DFT results

* tetragonal Pt₄Ir (I4/m, tetragonal), +1% uniaxial strain along [110]: HSE near-Fermi-level density of states (DOS, window half-width ≈ 0.2 eV) 0.995 states/eV per atom, strain energy E_s 0.635 meV per atom, σ (uniaxial, tension positive) 1.252 GPa
* cubic Li₂RbAs (Fm-3m, cubic): AM05 conduction-band effective mass 0.15 mₑ
* Sc2InN3 (Immm), +1.6% biaxial strain in the (010) plane: r²SCAN a-axis length 3.290 angstrom, lattice parameter b 4.515 angstrom, cell parameter along the c axis 9.797 angstrom, density ρ 5.632 g/cm^3, mean NN distance 2.254 angstrom, shortest N–neighbor distance in the first coordination shell 2.253 angstrom
* trigonal CdSn₂Pb₂Te₅ (P3m1, trigonal): r²SCAN harmonic average of the effective mass of holes over crystal directions 0.555 mₑ
* monoclinic GaAl₂InAs₂Sb₂ (Pm, monoclinic), -0.75% biaxial strain in the (010) plane: r²SCAN (remark: without LO-TO splitting) highest Γ-point phonon frequency 361 cm^-1
* orthorhombic MgSiO₃ (Ibam, orthorhombic), +3.38% shear strain between [001] and [010]: HSE computed E_g 6.11 eV; vs measured: unstrained MgSiO3 (enstatite, Pbca): band gap 8.8 eV (300 K, normal-incidence specular reflectance)
* rhombohedral Ag₂TeBr₆ (R-3, rhombohedral): rVV10 c33 26.57 GPa, c44 8.06 GPa, ν_H 0.333
* cubic InCa₃O (Pm-3m, cubic): r²SCAN near-Fermi-level density of states (DOS, window half-width ≈ 0.2 eV) 0.631 states/eV per atom, direction-averaged Drude plasma frequency 3.846 eV, product of resistivity and electron mean free path, averaged over directions 15.64 10⁻¹⁶ Ω m²